Computed values

* CuAs2F8 (C2/m): r²SCAN+rVV10 gap slope with pressure -39.4 meV/GPa, computed gap slope with log volume 0.54 eV, computed least direct gap slope with log volume 0.61 eV, log moment slope with log volume -0.01, hydrostatic bulk modulus 13.7 GPa
* rhombohedral KTbS<sub>2</sub> (R-3m): r²SCAN+rVV10 (remark: 4f levels left out) gap slope with pressure -45.1 meV/GPa, computed gap slope with log volume 2.22 eV, computed least direct gap slope with log volume 2.27 eV, hydrostatic bulk modulus 49.3 GPa
* orthorhombic Ca<sub>2</sub>HfS<sub>4</sub> (Cmmm): r2SCAN gap slope with pressure -35.4 meV/GPa, computed gap slope with log volume 1.71 eV, computed least direct gap slope with log volume 1.71 eV, hydrostatic bulk modulus 48.2 GPa
* trigonal lithium hexafluorozirconate: r2SCAN gap slope with pressure 12.3 meV/GPa, computed gap slope with log volume -0.81 eV, computed least direct gap slope with log volume -0.79 eV, hydrostatic bulk modulus 65.4 GPa
* CaPd(PO4)2 (P-3): r2SCAN gap slope with pressure 19.1 meV/GPa, computed gap slope with log volume -1.38 eV, computed least direct gap slope with log volume -1.84 eV, hydrostatic bulk modulus 72.2 GPa
* Cs2KCoF6 (Immm): r²SCAN+U gap slope with pressure 0.3 meV/GPa, computed gap slope with log volume -0.01 eV, computed least direct gap slope with log volume -0.18 eV, log moment slope with log volume 0.01, hydrostatic bulk modulus 40.6 GPa
* orthorhombic VSbS<sub>3</sub> (Pnma): r²SCAN+rVV10 gap slope with pressure 4.8 meV/GPa, computed gap slope with log volume -0.18 eV, computed least direct gap slope with log volume -0.25 eV, log moment slope with log volume 0.18, hydrostatic bulk modulus 38.7 GPa
* monoclinic BiSnBS<sub>4</sub> (P2<sub>1</sub>): r²SCAN+rVV10 gap slope with pressure -161 meV/GPa, computed gap slope with log volume 3.56 eV, computed least direct gap slope with log volume 3.52 eV, hydrostatic bulk modulus 22.0 GPa
* monoclinic Ba<sub>3</sub>P<sub>2</sub>S<sub>8</sub> (barium orthothiophosphate) (P2<sub>1</sub>/c): r²SCAN+rVV10 gap slope with pressure -91.6 meV/GPa, computed gap slope with log volume 3.33 eV, computed least direct gap slope with log volume 3.33 eV, hydrostatic bulk modulus 36.3 GPa
* orthorhombic KPbVO<sub>4</sub> (Pnma): r2SCAN gap slope with pressure 15.6 meV/GPa, computed gap slope with log volume -0.59 eV, computed least direct gap slope with log volume -0.33 eV, hydrostatic bulk modulus 37.6 GPa
* orthorhombic Y<sub>2</sub>HfO<sub>5</sub> (Cmcm): r2SCAN gap slope with pressure 14.5 meV/GPa, computed gap slope with log volume -2.23 eV, hydrostatic bulk modulus 153 GPa
* monoclinic YTiBO<sub>5</sub> (C2/c): r2SCAN gap slope with pressure 16.2 meV/GPa, computed gap slope with log volume -2.94 eV, computed least direct gap slope with log volume -2.30 eV, hydrostatic bulk modulus 181 GPa
* monoclinic Li<sub>2</sub>Cr<sub>2</sub>O<sub>7</sub>·2H<sub>2</sub>O (C2/c): r2SCAN gap slope with pressure -20.6 meV/GPa, computed gap slope with log volume 0.62 eV, computed least direct gap slope with log volume 0.57 eV, hydrostatic bulk modulus 30.0 GPa
* monoclinic Ca<sub>2</sub>ZnFeSi<sub>4</sub>O<sub>12</sub> (C2): r²SCAN+U gap slope with pressure 16.1 meV/GPa, computed gap slope with log volume -1.81 eV, computed least direct gap slope with log volume -1.81 eV, log moment slope with log volume 0.00, hydrostatic bulk modulus 112 GPa
* orthorhombic BaCuInS<sub>3</sub> (Cmcm): r2SCAN gap slope with pressure 55.9 meV/GPa, computed gap slope with log volume -3.21 eV, computed least direct gap slope with log volume -3.18 eV, hydrostatic bulk modulus 57.4 GPa
* monoclinic NbSbO<sub>5</sub> (C2/c): r2SCAN gap slope with pressure 37.4 meV/GPa, computed gap slope with log volume -7.48 eV, computed least direct gap slope with log volume -5.41 eV, hydrostatic bulk modulus 200 GPa
* triclinic BiCuW<sub>2</sub>O<sub>8</sub> (P-1): r2SCAN gap slope with pressure -36.5 meV/GPa, computed gap slope with log volume 2.92 eV, computed least direct gap slope with log volume 1.91 eV, hydrostatic bulk modulus 79.9 GPa
* triclinic C<sub>16</sub>H<sub>18</sub>N<sub>2</sub>O (P-1): r²SCAN+rVV10 gap slope with pressure -137 meV/GPa, computed gap slope with log volume 1.32 eV, computed least direct gap slope with log volume 1.32 eV, hydrostatic bulk modulus 9.6 GPa
* hannayite ((NH<sub>4</sub>)<sub>2</sub>Mg<sub>3</sub>(HPO<sub>4</sub>)<sub>4</sub>·8H<sub>2</sub>O): r²SCAN+rVV10 gap slope with pressure 121 meV/GPa, computed gap slope with log volume -6.11 eV, computed least direct gap slope with log volume -6.22 eV, hydrostatic bulk modulus 50.6 GPa
* InAlTeO6 (P-31c): r2SCAN gap slope with pressure 52.4 meV/GPa, computed gap slope with log volume -9.21 eV, computed least direct gap slope with log volume -9.59 eV, hydrostatic bulk modulus 176 GPa
* orthorhombic KMnCl<sub>3</sub> (potassium manganese chloride) (Pnma): r²SCAN+U gap slope with pressure -20.2 meV/GPa, computed gap slope with log volume 0.68 eV, log moment slope with log volume 0.08, hydrostatic bulk modulus 33.8 GPa
* orthorhombic La<sub>2</sub>Se<sub>3</sub> (lanthanum(III) selenide) (Pnma): r²SCAN+rVV10 gap slope with pressure -34.9 meV/GPa, computed gap slope with log volume 2.27 eV, computed least direct gap slope with log volume 2.27 eV, hydrostatic bulk modulus 64.9 GPa
* monoclinic CaAg<sub>2</sub>SnF<sub>8</sub> (P2/m): r2SCAN gap slope with pressure -40.1 meV/GPa, computed gap slope with log volume 0.85 eV, computed least direct gap slope with log volume 0.93 eV, hydrostatic bulk modulus 21.1 GPa
* orthorhombic NaCdSb (Pnma): r²SCAN+rVV10 gap slope with pressure -34.8 meV/GPa, computed gap slope with log volume 1.30 eV, computed least direct gap slope with log volume 1.30 eV, hydrostatic bulk modulus 37.2 GPa